DFT results

crystal; system; theory; remark; result
bare cubic TaN(100), distorted; "surface Ta atom (bonded to 5 N, and to F of the adsorbate; 0.5 Å below the adsorbate-free surface's top heavy atom; one of 2 alike) beside reacted CF2 (split into C (on N and Ta) and 2 × F (on Ta)), coverage 0.65 per nm²"; RPBE ΔSCF on r2SCAN+rVV10 geometries; "its lab check passed, but had no case like this; the thin slab distorts; the surface is metastable, as it has a lower form; the slab is probably too thin, so it may be 0.4 eV off; its calibration, in a metal, may not carry over; other products may be lower"; Ta 4f7/2 binding energy (referenced to the Fermi level, calibrated to one measured line) 24.17 eV
clean (110) surface of tantalum; "surface Ta atom (bonded to 10 Ta, and to F of the adsorbate; 0.1 Å above the adsorbate-free surface's top heavy atom; one of 5 alike) beside reacted NF3 (split into N (on Ta) and 3 × F (on Ta)), coverage 0.81 × 10¹⁴ cm⁻²"; r2SCAN ΔSCF on r2SCAN+rVV10 geometries; "its lab check passed, but had no case like this; other products may be lower"; "Ta 4f7/2 binding energy (referenced to the Fermi level, calibrated to one measured line) 22.26 eV; ΔEB(Ta 4f7/2) relative to the substrate line 0.69 eV; Ta 4f7/2 initial-state shift vs. the substrate line 0.80 eV; Ta 4f7/2 final-state shift vs. the substrate line -0.11 eV"
bare α-Al2O3 (0001) substrate; Ta atom (bonded to 4 N, and to O of the surface) of intact adsorbed Ta(NtBu)(NEt2)3, coverage 0.73 × 10¹⁴ cm⁻²; HSE06 ΔSCF on r2SCAN+rVV10 geometries; "its lab check passed, but had no case like this; partly dissociated, with a bond stretched by over 18%; its calibration, in a metal, may not carry over; less sure for a transition metal in a compound"; Ta 4f7/2 core ionization energy (relative to the vacuum level of the surface with no adsorbate, calibrated using one experimental peak) 29.96 eV